Calculated properties

Within PBEsol, the band of the antisymmetric deformation of CH3 bonded to N (the higher in wavenumber of 2 such; 3 modes per cell) at the reacting site after the step Si-H* + Hf(NEtMe)4 → Si-Hf(NEtMe)3* + HNEtMe on H–Si(111) (one Si–H bond per surface Si) (lateral cell size 1.2 nm²) (remark: not checked against measurements; the product may have lower forms; rough, from few k-points) is found to have an in-plane IR intensity per cell (x + y) of 40 km/mol.
the Σ33 (441)[1-10] symmetric tilt grain boundary in CsCl-type NiAl was studied in r²SCAN (remark: not checked against measurements), where its specific grain boundary energy equals 1.355 J/m² and its V_exc per unit area equals 0.28 Å.
Within r²SCAN, an O atom (bonded to 2 Ga and 1 Zn at 1.83 to 2.02 Å) in low-density a-InGaZnO4 (ρ = 5.53 g/cm³) (sample 3, generated by quenching, no defect introduced) (remark: such values missed their lab check; a learned potential made the glass) is found to have a ¹⁷O quadrupolar coupling constant C_Q of 3.72 MHz and an electric field gradient asymmetry parameter of 0.70.
Within RPBE at r2SCAN's lattice, Hf substituting for Al complexed with a H interstitial in α-alumina (charge -1, C1 but nearly C3 symmetry, local vibrational mode: the 3rd highest of 3) is found to have a harmonic wavenumber of 1120 cm^-1.
MoO2I2 adsorbed on Si-terminated Mo5Si3(110) was studied in r2SCAN+rVV10//rev-vdW-DF2 (remark: the same calculation in rev-vdW-DF2 missed its lab check), where its ΔE_ads (negative for stable adsorption) equals -3.74 eV and its formation energy (reference phases: Mo(s), HI(g), H2O(g), H2(g)) equals -4.15 eV.
InMe3 adsorbed on α-cristobalite SiO2(101) with 2.4 OSiMe3 and 2.4 OH per nm² (coverage 0.61 per nm², intact) was studied in r2SCAN+rVV10 (remark: distant slab atoms move, so it may depend on the cell's size; one of several forms of this termination), where its q_ads (Bader, net) equals 0.01 e and its VL shift upon adsorption equals 0.24 eV.
An F atom (in F4W; bonded to W; one of 2 alike) of the adsorbed product of the step WF5* → WF4* + F* (earlier: WF6 dissociates at its bond to F) on clean Ru(0001) surface (surface concentration Γ = 0.99 nm⁻²) was studied in RPBE ΔSCF on r2SCAN+rVV10 geometries (remark: not checked against measurements; the product may have lower forms), where its F 1s binding energy shift relative to F bonded to W in gas-phase WF6 (work function of the adsorbate-free surface added) equals -3.61 eV.
Al substituting for Ca in fluorite calcium fluoride was studied in DD-RSH-CAM (remark: the host's gap may be too wide; this method missed its lab check), where its E(+/-) - E_VBM equals 10.99 eV and its E_CBM - E(+/-) equals 2.35 eV.
perovskite-structured LaAlO3 ((001) epilayer with -3% biaxial strain, sp. gr. I4/mcm) was studied in r2SCAN+rVV10 (remark: not checked against measurements), where its average La–ligand bond length equals 2.612 Å, its smallest nearest-neighbor distance around La equals 2.531 Å, its ECN of La equals 11.2, its maximum displacement d_max of La from its ideal site equals 0.00 Å, its average Al–ligand bond length equals 1.871 Å and its smallest nearest-neighbor distance around Al equals 1.846 Å.
gaseous SiH2(vinyl) (name: dihydrido(vinyl)silicon) was studied in CCSD(T)//ωB97X-D3(BJ) (remark: not checked against measurements), where its ionization energy without geometry relaxation equals 7.87 eV, its adiabatic ionization energy equals 7.17 eV, its EA (vertical) equals 0.84 eV, its adiabatic electron affinity (EA_a) equals 1.33 eV and its VDE (anion) equals 1.79 eV.
the gas-phase dissociative ionization e⁻ + Ru(allyl)Br(CO)3 → Ru(allyl)Br(CO)2 + CO⁺ + 2 e⁻ was studied in PBE0-D3(BJ)//ωB97X-D3(BJ) (remark: not checked against measurements), where its thermodynamic threshold energy at 0 K equals 15.55 eV.
Within r2SCAN+rVV10, the MoO2Cl2 adsorption complex on Si0.5Ge0.5(100)-(2x1) at an chlorine coverage of one atom per dimer atom (molecularly adsorbed at 0.82 per nm²) (remark: one random arrangement of the alloy; at best metastable, as a reacted form is lower in r2SCAN+rVV10) is found to have an E_def(surface) of 0.17 eV, an adsorbate contribution to the deformation energy of 0.05 eV, an adsorbate-surface interaction energy relative to the deformed fragments of -0.61 eV, a non-local dispersion part of the adsorption energy of -0.36 eV, an adsorption ΔZPE of 0.02 eV and a highest harmonic ν̃ of the adsorbate of 1027 cm^-1.
Within r²SCAN, a Si vacancy in dinickel silicide in Pnma, no. 62 (remark: this method missed its lab check on diffusion in compounds) is found to have a b-axis migration barrier of 2.04 eV and an activation energy Q for diffusion ∥ b, defect formation energy plus migration barrier, stoichiometric compound at 300 °C of 3.02 eV.
Within DD-r2SCAN, W substituting for Hf in monoclinic hafnium oxide (μ_tot(q = 0) = 2 μB, μ_tot(q = -1) = 3 μB) is found to have a mass-weighted atomic displacement between the relaxed 0 and -1 charge states of 3.72 amu^½ Å and a maximum atomic displacement between charge states 0 and -1 of 0.33 Å.
Within r²SCAN, an AsGaIn≡As• centre near the interface of Al2O3 on As-terminated In0.5Ga0.5As(001) (1.3 Å into the In0.5Ga0.5As from interface 1, the upper As-terminated (001) face of In0.5Ga0.5As against Al2O3, total charge 0, reaction: As• + HF → As-F + H) (remark: one path at one site in one model; the released atom ends up bonded, not free; an end point may not be fully relaxed; may include a change elsewhere in the stack; more than one step, with one saddle converged; the path dips below its start; only H's modes are counted, with one too many at the saddle; not checked against measurements) is found to have a ZPE(TS) − ZPE(initial state), H isotope of -0.053 eV, a ZPE correction to the forward barrier (D) of -0.038 eV, a zero-point correction to the reverse barrier with hydrogen of 0.019 eV, a zero-point correction to the reverse barrier with deuterium of 0.013 eV, a ΔZPE of reaction for H of -0.072 eV and a ZPE(final state) − ZPE(initial state), D isotope of -0.051 eV.
Within HSE06 ΔSCF on r2SCAN geometries, C substituting for N complexed with a Si-on-N antisite in beta-silicon nitride (charge 0, on the N site with 3 Si at 1.73 Å, atom: C with 4 Si at 1.86 to 1.93 Å, part of the defect) (remark: such values missed their lab check) is found to have a C 1s core-level shift with respect to C_Si in the 0 charge state of -6.74 eV.
Within r²SCAN, an extra Co atom in amorphous SiO2 (charge 0, mean over cells' lowest sites) (remark: a learned potential made the glass) is found to have a Q_B(Co) of 0.69 e and a net spin magnetization of 2 Bohr magnetons.
Within HSE06+rVV10 on r2SCAN+rVV10 geometries, one Li atom on free-standing monolayer 1H-MoS2 with one S vacancy in the upper face, at 2% biaxial tension (remark: the same calculation in r2SCAN+rVV10 missed its lab check) is found to have a binding energy at the most stable site, relative to the free atom (positive = bound) of 3.03 eV, a saddle-point energy for passing through, measured from the free-atom limit of 0.85 eV, a most favourable site energy, adatom on the perfect sheet taken as zero of -0.74 eV and a transition-state energy for passing through the sheet, relative to an adatom on the pristine sheet of 3.14 eV.
Within B2GP-PLYP-D3(BJ)//ωB97X-D3(BJ), the gas-phase dissociation AlH2(iPr) → AlH(iPr) + H (remark: not checked against measurements) is found to have a bond dissociation energy at 0 K of 3.48 eV.
The reaction AlMe2(OiPr) → AlMe(OiPr)* + Me* (dissociative adsorption) on bare Mo(110) (1.12 nm² cell) was studied in RPBE//r2SCAN+rVV10 (remark: r2SCAN+rVV10 missed its lab check on barriers; a higher saddle may lie on the way; the saddle covers only a later part of the step), where its activation barrier from the start of the path equals 0.05 eV, its energy of the transition state above the separated reactants equals -0.89 eV and its E_a,rev equals 0.23 eV.
An N atom (bonded to 2 C and Si, and to Ru of the surface; one of 2 alike) of intact adsorbed SiH(NMe2)3 on clean RuAl(110) slab (surface concentration Γ = 1.00 nm⁻²) was studied in r2SCAN+rVV10 (remark: at best metastable, as a reacted form is lower), where its shortest N–C bond equals 1.48 Å, its maximum N–C bond length equals 1.49 Å, its bond distance R(N–Si) equals 1.79 Å, its N(adsorbate)-Ru(surface) bond distance equals 2.32 Å and its height z (z = 0 at the top heavy atom of the adsorbate-free surface) equals 2.5 Å.
One Sb atom replacing one Si atom at the (4,2)-type single Shockley SF on (0001) in silicon carbide in P6_3mc, no. 186 (6H, Zhdanov sequence towards the Si face, q = +1) was studied in PBEsol on r2SCAN geometries (remark: not checked against measurements), where its dopant segregation energy at the site closest to the fault plane, taken from the side of the polar fault with the lower dopant energy, negative values meaning segregation is favored equals 0.051 eV and its minimum segregation energy over sites near the planar fault, for the side of the polar fault on which the defect has the lower energy, negative if bound to the fault equals 0.003 eV.
Within r2SCAN + SOC + Boltzmann transport with a constant mean free path, the lanthanum rhodium germanide LaRh6Ge4 in P-6m2, no. 187 (r2SCAN-optimized geometry) (remark: not checked against measurements) is found to have a transverse ordinary magnetoresistance Δρ/ρ_0 (three-axis mean, B × mean free path = 100 T·nm) of 1.2 %, a transverse ordinary magnetoresistance Δρ/ρ_0 (three-axis mean, B × mean free path = 1000 T·nm) of 34 %, an orbital LMR at B × MFP = 100 T nm (mean of three axes) of 0.31 % and an orbital LMR at B × MFP = 1000 T nm (mean of three axes) of 8.8 %.
The reaction aniline → NHPh* + H* (dissociative adsorption) on W(110) clean surface (1.13 nm² slab cell) was studied in r2SCAN+rVV10, where its change in activation energy on including ZPE, with the adsorbed state as the initial state equals -0.20 eV, its ZPE correction to the apparent activation barrier, measured from the separated reactants equals -0.26 eV, its ZPE correction to the adsorption energy of the unreacted adsorbed state equals -0.06 eV and its zero-point energy correction to the reaction energy from the separated reactants to the product equals -0.22 eV.
Within r2SCAN+rVV10, a full inhibitor layer of 1,2,4-triazole (bound by triazole → C2H2N3* + ½ H2) on clean Cu(111) surface (1.48 nm² supercell, coverage of 5.4 molecules/nm²) is found to have a vacuum level relative to the Fermi level, E_vac − E_F of 5.89 eV.
Hf0.5Zr0.5O2:Gd (Pca2₁, 6.25% cation-site substitution, 1.56% of O sites vacant for charge balance) (ε = +2% (biaxial), (111) film, Hf15Zr15Gd2O63 SQS supercell, uniform P reversal, oxygen moving across the cation planes via a Pbcm structure) was studied in r2SCAN+rVV10, where its average anion displacement relative to the cations equals 0.757 Å and its path-averaged effective charge of an anion equals -2.02 e.
Within ωB97X-D3(BJ), gaseous SiF3(OCH2CF3) (name: trifluoro(2,2,2-trifluoroethoxy)silane) is found to have a Si(center)–F(ligand) distance of 1.572 Å, a Si–O interatomic distance of 1.611 Å, a min ∠F-Si-F of 108 °, a ∠(F–Si–F)_max of 109 °, a smallest angle between Si–F and Si–O bonds at the same Si atom of 108 ° and a maximum F-Si-O angle of 113 °.
a freestanding (001)-oriented rutile TiO2 (P42/mnm) film 10 cation layers thick (2×2 cell, with 2 × (O replaced by 2 F) on each face per 84 Å² cell) was studied in one-shot HSE06 on r2SCAN+rVV10 orbitals and geometries (remark: not checked against measurements), where its E_surf (mean of both faces, relative to the crystal and free HF and H2O at 0 K) equals 0.47 J/m², its E_sub per substitution of 2 F for one O on the pristine slab, using HF and producing H2O (negative when energetically favoured) equals -2.205 eV and its Δ(E_vac − E_VBM) relative to the bare film (bulk VBM, mean of the two faces) equals 1.63 eV.
EtSH adsorbed on bare Pd(111) (coverage 0.95 per nm², intact) was studied in r2SCAN+rVV10, where its closest bonding distance of adsorbate S to surface Pd equals 2.27 Å, its maximum change in S–C bond length upon adsorption equals 0.017 Å and its maximum change in S–H bond length upon adsorption equals 0.013 Å.
Si-substituted Pca2₁ ZrO2, 6.25% of cation sites ((111) growth plane, -1% biaxial strain, disorder represented by a single quasi-random Zr30Si2O64 supercell) was studied in LDA (remark: not checked against measurements), where its mean static relative permittivity at constant strain equals 27.9, its out-of-plane static relative permittivity of the film, strain-clamped equals 29.1, its ε_∞ (mean) equals 5.38, its static dielectric constant along the long a axis at fixed strain equals 20.1, its ε_22^S (static) equals 28.7 and its static k value along the polar c axis at fixed strain equals 34.9.
Within HSE06, a Si atom (bonded to 2 O at 1.60 Å and 2 N at 1.71 to 1.73 Å; 1.7 Å into the amorphous Si4O5N2 from the interface) in a stack of Si4O5N2 film on the Si(001) substrate (remark: one small model of the interface) is found to have a Si IAO charge (ground state) of 1.65 e.
the gas-phase dissociation Hf(EtCp)(NMe2)3 → Hf(EtCp)(NMe2)2 + NMe2 was studied in B2GP-PLYP-D3(BJ)//ωB97X-D3(BJ) (remark: not checked against measurements), where its bond dissociation energy at 0 K equals 3.97 eV.